Simulation summary

| Compound | Space group | Case | Functional | Result |
|---|---|---|---|---|
| AgTi3S6 | #163 | - | DFT-r2SCAN | NN Ti–S separation 2.42 angstrom; NN Ag–S separation 2.68 angstrom |
| chalcopyrite AgAlS2 | - | conduction electrons | r2SCAN+SOC | peak thermoelectric power factor per relaxation time at 300 K 2.0 ×10¹⁰ W/(m K² s); peak thermoelectric power factor per relaxation time at 600 K 5.5 ×10¹⁰ W/(m K² s); peak thermoelectric power factor per relaxation time at 900 K 9.9 ×10¹⁰ W/(m K² s) |
| PbB2O3F2 | #157 | - | DFT-r2SCAN | ΔH_f -2.60 eV per atom |
| orthoferrite SmFeO3 | Pnma | at 300 K | r2SCAN+U | lattice thermal conductivity κ_L in the a direction 5.6 W/(m K); κ_L,b 6.6 W/(m K); κ_L,c 6.3 W/(m K) |